Calculated properties

Task: estimate the HSE06 hybrid DFT result for the (V(Al) + H(i)) complex in θ-Al2O3 (space group C2/m) (charge 0, spin 1, on the Al site with 4 O at a mean 1.77 Å, about C1 symmetry, nucleus: O with 3 Al at 1.80 to 1.94 Å, 4.78 Å from the atom with the most spin).
Answer: ¹⁷O principal hyperfine coupling constant (smallest in magnitude) 12.5 MHz, oxygen-17 hyperfine interaction tensor eigenvalue with the middle absolute value 12.7 MHz, ¹⁷O principal hyperfine coupling constant (largest in magnitude) -101 MHz and core-polarisation term of the isotropic ¹⁷O HFCC 32.0 MHz

Task: estimate the HSE06 hybrid DFT result for the (Ge(Zr) + Nb(Zr)) complex in baddeleyite (ZrO2) (charge -2, spin 1/2, about C1 symmetry, nucleus: O with 1 Nb at 2.02 Å and 2 Zr at 2.11 to 2.16 Å, 2.02 Å from the atom with the most spin).
Answer: ¹⁷O principal hyperfine coupling constant (smallest in magnitude) -4.58 MHz, oxygen-17 hyperfine interaction tensor eigenvalue with the middle absolute value 6.20 MHz, ¹⁷O principal hyperfine coupling constant (largest in magnitude) 8.55 MHz and core-polarisation term of the isotropic ¹⁷O HFCC 1.04 MHz

Task: estimate the HSE06 hybrid DFT result for the (Sc(Hf) + Zr(Hf)) complex in baddeleyite-type HfO2 (charge 0, spin 1/2, about C1 symmetry, nucleus: O with 2 Hf at 2.14 to 2.23 Å and 1 Sc at 2.19 Å, with the most spin).
Answer: ¹⁷O principal hyperfine coupling constant (smallest in magnitude) 77.4 MHz, oxygen-17 hyperfine interaction tensor eigenvalue with the middle absolute value 78.0 MHz, ¹⁷O principal hyperfine coupling constant (largest in magnitude) -289 MHz and core-polarisation term of the isotropic ¹⁷O HFCC 104 MHz

Task: estimate the HSE06 hybrid DFT result for W on Hf's site next to interstitial O in HfZrO4 (space group Pc) (polar orthorhombic phase, Hf and Zr in alternate (001) planes, charge -1, spin 1/2, about C1 symmetry, nucleus: O with 1 W at 1.85 Å and 2 Zr at 2.30 to 2.38 Å, part of the defect, 1.85 Å from the atom with the most spin).
Answer: ¹⁷O principal hyperfine coupling constant (smallest in magnitude) 0.15 MHz, oxygen-17 hyperfine interaction tensor eigenvalue with the middle absolute value 2.08 MHz, ¹⁷O principal hyperfine coupling constant (largest in magnitude) 7.08 MHz and core-polarisation term of the isotropic ¹⁷O HFCC -2.55 MHz

Task: estimate the HSE06 hybrid DFT result for interstitial K in α-quartz SiO2 (space group P3221) (charge 0, spin 1/2, about C1 symmetry, nucleus: O with 2 Si at 1.58 to 1.68 Å, 1.68 Å from the atom with the most spin) (remark: this charge is never the stable one).
Answer: ¹⁷O principal hyperfine coupling constant (smallest in magnitude) -121 MHz, oxygen-17 hyperfine interaction tensor eigenvalue with the middle absolute value -123 MHz, ¹⁷O principal hyperfine coupling constant (largest in magnitude) -165 MHz and core-polarisation term of the isotropic ¹⁷O HFCC 9.14 MHz